Calculated properties

DFT-r2SCAN run on YSc3Zr2N6 (space group C2/m) finished: resistivity times mean free path along worst axis = 16.1 ×10⁻¹⁶ Ω m²